First-principles data

- ZrInSn (#63), (131) surface plane: r2SCAN surface energy σ 1.0 J m-2
- ThPt2Zn4 (#139), (101) surface plane: r2SCAN surface energy σ 0.8 J m-2
- NaPd3S4 (#223), (110) surface plane: r2SCAN (remark: perhaps lowered by a distortion) surface energy σ 0.5 J m-2
- Hg2GeSe4 (#82), (103) surface plane: r2SCAN+rVV10 surface energy σ 0.5 J m-2
- chalcopyrite ZnGeSb2, (001) surface plane: r2SCAN (remark: may be polar) surface energy σ 0.6 J m-2
- Fe5Sn (Cmmm), (100) surface: r2SCAN surface energy σ 1.6 J m-2
- La11BiGa20O48 (#22), (011) surface plane: r2SCAN surface energy σ 1.2 J m-2
- Ta11Al4 (#10), (010) surface plane: r2SCAN surface energy σ 2.5 J m-2
- NaVO2F2 (#4), (001) surface plane: r2SCAN+rVV10 surface energy σ 0.4 J m-2
- LaZrSb (#129), (001) surface plane: r2SCAN surface energy σ 0.7 J m-2
- Zr3SnO8 (#1), (111) surface plane: r2SCAN surface energy σ 1.4 J m-2
- MnAl2Si (#194), (10-10) surface plane: r2SCAN surface energy σ 1.5 J m-2
- TiTaMo (I4mm), (105) surface: r2SCAN surface energy σ 2.5 J m-2
- Ti(CO3)2 (titanium(IV) carbonate) (#14), (10-2) surface plane: r2SCAN surface energy σ 0.6 J m-2
- Mn3GaC (#221), (310) surface plane: r2SCAN surface energy σ 1.7 J m-2
- Pb7Sn8MoTe16 (#42), (11-1) surface plane: r2SCAN+rVV10 surface energy σ 0.4 J m-2
- Ru7IrO16 (Immm), (010) surface: r2SCAN surface energy σ 1.3 J m-2
- chalcopyrite AgInS2 (I-42d), (211) surface: r2SCAN surface energy σ 0.6 J m-2
- Hf3Al (#194), (20-21) surface plane: r2SCAN surface energy σ 2.0 J m-2
- B2 TaRu (Pm-3m), (110) surface: r2SCAN surface energy σ 2.1 J m-2
- YPd8Au2 (#12), (100) surface plane: r2SCAN surface energy σ 1.6 J m-2
- Sm2(CN2)3 (C2/m), (100) surface: r2SCAN+rVV10 surface energy σ 0.6 J m-2
- Ca7ZnF16 (#225), (110) surface plane: r2SCAN surface energy σ 0.7 J m-2
- zincospiroffite (Zn2Te3O8), (111) surface plane: r2SCAN surface energy σ 0.4 J m-2
- SrAl2Te4 (#125), (210) surface plane: r2SCAN+rVV10 surface energy σ 0.4 J m-2
- HfZrTc2 (Fm-3m), (111) surface: r2SCAN surface energy σ 2.6 J m-2
- Cu2GeTe3 (Imm2), (031) surface: r2SCAN+rVV10 surface energy σ 0.5 J m-2
- NbMn2 Laves phase, (10-11) surface plane: r2SCAN surface energy σ 2.4 J m-2
- K2Cd3GeP4 (#8), (111) surface plane: r2SCAN surface energy σ 0.3 J m-2
- VFeAs2 (#26), (110) surface plane: r2SCAN surface energy σ 1.1 J m-2
- body-centered tetragonal indium, (103) surface plane: r2SCAN surface energy σ 0.4 J m-2 [lab value: In (I4/mmm): mean surface energy = 0.674 J/m² (high temperature, near melting point)]
- RbMo3S3 (#176), (11-20) surface plane: r2SCAN surface energy σ 0.3 J m-2